First-principles data

Compound  Case  Theory  Remark  Result
NbCl5 + (CH3)3CNH2 → Nb((CH3)3CNH)Cl4 + HCl (protonolysis, gas phase)  -  ωB97M-V//ωB97X-D3(BJ)  -  ratio of the Eckart tunneling-corrected to the uncorrected rate constant for the highest TS at 100 °C 1.2; ratio of the Eckart tunneling-corrected to the uncorrected rate constant for the highest TS at 200 °C 1.1; ratio of the Eckart tunneling-corrected to the uncorrected rate constant for the highest TS at 300 °C 1.1; ratio of the Eckart tunneling-corrected to the uncorrected rate constant for the highest TS at 400 °C 1
addition channel of the gas-phase WO2Cl2 + CH4 reaction leading to W(CH3O)(OH)Cl2  -  ωB97M-V//ωB97X-D3(BJ)  -  singlet-path transmission coefficient κ (Eckart tunneling, highest TS, 100 °C) 1.4; singlet-path transmission coefficient κ (Eckart tunneling, highest TS, 200 °C) 1.2; singlet-path transmission coefficient κ (Eckart tunneling, highest TS, 300 °C) 1.1; singlet-path transmission coefficient κ (Eckart tunneling, highest TS, 400 °C) 1.1
Zn(C2H5)2 + CH3CH(CH3)OH → Zn(CH3CH(CH3)O)(C2H5) + C2H6 (protonolysis, gas phase)  -  ωB97M-V//ωB97X-D3(BJ)  -  ratio of the Eckart tunneling-corrected to the uncorrected rate constant for the highest TS at 100 °C 4.6; ratio of the Eckart tunneling-corrected to the uncorrected rate constant for the highest TS at 200 °C 2.4; ratio of the Eckart tunneling-corrected to the uncorrected rate constant for the highest TS at 300 °C 1.8; ratio of the Eckart tunneling-corrected to the uncorrected rate constant for the highest TS at 400 °C 1.5
the gas-phase reaction Al(CH3)3 + Si(OCH3)(OSiH3)3 → Al(CH3O)(CH3)2 + Si(CH3)(OSiH3)3  second reactant: a molecular model of a methoxy group; surface modeled: silica  ωB97M-V//ωB97X-D3(BJ)  -  ratio of the Eckart tunneling-corrected to the uncorrected rate constant for the highest TS at 100 °C 1; ratio of the Eckart tunneling-corrected to the uncorrected rate constant for the highest TS at 200 °C 1; ratio of the Eckart tunneling-corrected to the uncorrected rate constant for the highest TS at 300 °C 1; ratio of the Eckart tunneling-corrected to the uncorrected rate constant for the highest TS at 400 °C 1
gas-phase ligand exchange SiH3N(CH3)2 + Al(N(CH3)2)3 → SiH2(N(CH3)2)2 + AlH(N(CH3)2)2  -  ωB97M-V//ωB97X-D3(BJ)  -  ratio of the Eckart tunneling-corrected to the uncorrected rate constant for the highest TS at 100 °C 1; ratio of the Eckart tunneling-corrected to the uncorrected rate constant for the highest TS at 200 °C 1; ratio of the Eckart tunneling-corrected to the uncorrected rate constant for the highest TS at 300 °C 1; ratio of the Eckart tunneling-corrected to the uncorrected rate constant for the highest TS at 400 °C 1
the gas-phase abstraction Ru(C2H5)Cp(CO)2 + H → Ru(CH3CH)Cp(CO)2 + H2  -  ωB97M-V//ωB97X-D3(BJ)  -  ratio of the Eckart tunneling-corrected to the uncorrected rate constant for the highest TS at 100 °C 2.6; ratio of the Eckart tunneling-corrected to the uncorrected rate constant for the highest TS at 200 °C 1.9; ratio of the Eckart tunneling-corrected to the uncorrected rate constant for the highest TS at 300 °C 1.5; ratio of the Eckart tunneling-corrected to the uncorrected rate constant for the highest TS at 400 °C 1.4
the gas-phase abstraction Al(CH3CH(CH3)O)(CH3)2 + CH3 → Al(CH3CH(CH3)O)(CH2)(CH3) + CH4  -  ωB97M-V//ωB97X-D3(BJ)  -  ratio of the Eckart tunneling-corrected to the uncorrected rate constant for the highest TS at 100 °C 9.2; ratio of the Eckart tunneling-corrected to the uncorrected rate constant for the highest TS at 200 °C 3.6; ratio of the Eckart tunneling-corrected to the uncorrected rate constant for the highest TS at 300 °C 2.3; ratio of the Eckart tunneling-corrected to the uncorrected rate constant for the highest TS at 400 °C 1.8
the gas-phase addition MoOCl4 + NH3 → Mo(NH2)(OH)Cl4  -  ωB97M-V//ωB97X-D3(BJ)  -  ratio of the Eckart tunneling-corrected to the uncorrected rate constant for the highest TS at 100 °C 2; ratio of the Eckart tunneling-corrected to the uncorrected rate constant for the highest TS at 200 °C 1.5; ratio of the Eckart tunneling-corrected to the uncorrected rate constant for the highest TS at 300 °C 1.3; ratio of the Eckart tunneling-corrected to the uncorrected rate constant for the highest TS at 400 °C 1.2
gas-phase reaction SiCl(CH3)3 + Si(OH)(OSiH3)3 → Si(CH3)3(OSi(OSiH3)3) + HCl  second reactant: a molecular model of a lone silanol; surface modeled: silica  ωB97M-V//ωB97X-D3(BJ)  -  ratio of the Eckart tunneling-corrected to the uncorrected rate constant for the highest TS at 100 °C 1; ratio of the Eckart tunneling-corrected to the uncorrected rate constant for the highest TS at 200 °C 1; ratio of the Eckart tunneling-corrected to the uncorrected rate constant for the highest TS at 300 °C 1; ratio of the Eckart tunneling-corrected to the uncorrected rate constant for the highest TS at 400 °C 1
gas-phase reaction HfI4 + Si(NH2)(OSiH3)3 → Hf(NHSi(OSiH3)3)I3 + HI  second reactant: a molecular model of an amino group on oxide; surface modeled: silicon oxynitride  ωB97M-V//ωB97X-D3(BJ)  another of the model's groups binds in the highest saddle, which may lie too low  ratio of the Eckart tunneling-corrected to the uncorrected rate constant for the highest TS at 100 °C 1.1; ratio of the Eckart tunneling-corrected to the uncorrected rate constant for the highest TS at 200 °C 1.1; ratio of the Eckart tunneling-corrected to the uncorrected rate constant for the highest TS at 300 °C 1.1; ratio of the Eckart tunneling-corrected to the uncorrected rate constant for the highest TS at 400 °C 1
the gas-phase abstraction BBr3 + SiH3 → BBr2 + SiH3Br  -  ωB97M-V//ωB97X-D3(BJ)  -  ratio of the Eckart tunneling-corrected to the uncorrected rate constant for the highest TS at 100 °C 1; ratio of the Eckart tunneling-corrected to the uncorrected rate constant for the highest TS at 200 °C 1; ratio of the Eckart tunneling-corrected to the uncorrected rate constant for the highest TS at 300 °C 1; ratio of the Eckart tunneling-corrected to the uncorrected rate constant for the highest TS at 400 °C 1
the gas-phase reaction RuO4 + Si(OOH)(OSiH3)3 → RuO3(OOSi(OSiH3)3)(OH)  second reactant: a molecular model of a hydroperoxide; surface modeled: silica  ωB97M-V//ωB97X-D3(BJ)  -  ratio of the Eckart tunneling-corrected to the uncorrected rate constant for the highest TS at 100 °C 1.9; ratio of the Eckart tunneling-corrected to the uncorrected rate constant for the highest TS at 200 °C 1.5; ratio of the Eckart tunneling-corrected to the uncorrected rate constant for the highest TS at 300 °C 1.3; ratio of the Eckart tunneling-corrected to the uncorrected rate constant for the highest TS at 400 °C 1.2